Within PBE+D3(BJ), As at the Se position (AsSe) in NaCl-type calcium monoselenide (site fraction 1/16) (remark: doubtful: it includes the strain energy of another functional's geometry) is found to have a substitution energy of 3.10 eV.
Within DFT-r2SCAN, hexagonal Si₃As₃N [#176] is found to have a volume of 20.3 Å³ per atom.
monoclinic Cd₆TeSSe₄ [#8] was studied in Stillinger-Weber (force field), where its shear modulus (Hill average) equals 29.87 GPa, its Young's modulus (Hill average) equals 75.28 GPa, its highest zone-centre vibration of the computed cell equals 353.4 cm⁻¹, its energy of mixing from Cd3SSe2 and Cd3TeSe2 in the Cm structure equals 2.111 meV/atom, its Poisson's ratio (Hill average) equals 0.260 and its longitudinal speed of sound in a polycrystal equals 4.038 km/s.
Within DFT-PBEsol, neutral Se on the S site (SeS) in trigonal Cd₃SSe₂ [#164] (24-atom cell, chemical potentials of the pure elements) is found to have a formation energy of 0.16 eV.
Within DFT (LDA), tetragonal GeSi₅N₈ [#82] is found to have a lattice constant a of 6.468 Å and a lattice constant c of 6.514 Å.
A neutral As vacancy (next to 4 Al) in Ga2Al2As3Sb [R3m] (32-atom cell) was studied in WC (remark: doubtful), where its net spin moment of the cell equals 0.091 μB and its largest spin moment on one atom equals 0.006 μB.
HfSiO4 [I41/amd] was studied in DFT (LDA), where its highest zone-centre vibration of the computed cell equals 1037 cm⁻¹.
orthorhombic Al₃P₂As(0 1 0) [#44] (thickness t = 17.6 Å) was studied in DFT-PBE, where its ionization potential equals 5.37 eV.
Within PET-OMat-S (machine-learned potential), orthorhombic Ni₂GeSi(1 1 0) [#25] (thickness t = 4.5 Å) is found to have a surface energy of 0.77 J/m².
Within DFT-r2SCAN, monoclinic MgVPO₆ [#8] (remark: doubtful: the cell and its end members may not have kept one structure) is found to have an energy of mixing from MgV2O6 and MgP2O6 in the C2/m structure of 0.328 meV/atom.
Within DFT-r2SCAN, a thin film exposing the (111) face of aluminium (Al) (approximately 9 Å thick) is found to have a work function of 4.09 eV.
Within DFT-PBE, C at the N position (CN) (next to 5 Ta and 1 W) in tetragonal Ta₃W₂Cr₃N₄ [#99] (dopant: C, 12.5%) is found to have a density of states within about 0.4 eV of the Fermi level of 0.382 states/eV per atom.